First-principles data

| Formula | Space group | Theory | Result |
|---|---|---|---|
| intermetallic Sr2AgAl7 | #99 | r²SCAN | unscreened free-carrier plasma energy ħω_p 3.98 eV; smallest eigenvalue of the unscreened plasma frequency tensor 1.42 eV; lowest volume plasmon energy E_p 12.71 eV; plasmonic figure of merit −ε′/ε″ at 633 nm 0.05; solar energy absorption of an opaque layer 40 %; VLT (10 nm film) 17 % |
| gadolinium arsenide (GdAs) | #225 | r2SCAN+rVV10 | unscreened free-carrier plasma energy ħω_p 1.61 eV; lowest volume plasmon energy E_p 11.31 eV; solar energy absorption of an opaque layer 62 %; VLT (10 nm film) 40 %; average imaginary part of the interband relative permittivity (800–2500 nm) 8.8 |
| BiNbNiSe3 (bismuth niobium nickel selenide) | #11 | r²SCAN | Ni NQCC (absolute value) 8.75 MHz; position of the highest-frequency peak in the nickel NQR spectrum 4.81 MHz; principal EFG component V_zz at the Nb site -5.99 ×10²¹ V/m²; Nb-site field-gradient asymmetry parameter 0.09; Nb NQCC (absolute value) 46.4 MHz; position of the highest-frequency peak in the niobium NQR spectrum 7.72 MHz |
| ThGe2 | Cmmm | r²SCAN | unscreened free-carrier plasma energy ħω_p 3.37 eV; smallest eigenvalue of the unscreened plasma frequency tensor 1.90 eV; lowest volume plasmon energy E_p 15.51 eV; solar energy absorption of an opaque layer 43 %; VLT (10 nm film) 24 %; hyperbolic bandwidth 0.00 eV |
| NiAlAm3S7 (nickel aluminum americium sulfide) | #173 | r²SCAN | S 3p orbital occupancy per atom 4.6; sulfur 3p band centre (filled states only, valence band top at zero) -2.80 eV |
| Ba5Ge3F | #140 | r²SCAN | DOS at E_F 0.64 per eV per atom |
| intermetallic MgAg2Zn6 | #71 | r²SCAN | spectral reflectance R(λ) at 450 nm 74 %; spectral reflectance R(λ) at 550 nm 71 %; spectral reflectance R(λ) at 633 nm 69 %; spectral reflectance R(λ) at 650 nm 71 % |
| Tl2Cr3Te6 (thallium chromium telluride) | #12 | r2SCAN+rVV10 | mean atoms-in-molecules (AIM) basin volume for Tl 30.8 Å3; mean atoms-in-molecules (AIM) basin volume for Cr 12.3 Å3; mean atoms-in-molecules (AIM) basin volume for Te 36.8 Å3 |
| Rb2ZnCl2F2 | #139 | r²SCAN | mean atoms-in-molecules (AIM) basin volume for Rb 24.2 Å3; mean atoms-in-molecules (AIM) basin volume for Zn 10.0 Å3; mean atoms-in-molecules (AIM) basin volume for Cl 31.9 Å3; mean atoms-in-molecules (AIM) basin volume for F 14.2 Å3 |
| Ce4Sn3Si | Pm | r²SCAN | V/N 29.5 Å³ per atom |
| MgNiP (magnesium nickel phosphide) | #189 | r²SCAN | small-sphere absorption in water over the 400–700 nm range 13 μm²/μm³; small-sphere absorption in water over the 700–1350 nm range 13 μm²/μm³ |
| intermetallic LaPtIn | #62 | r²SCAN | DOS at E_F 0.50 per eV per atom |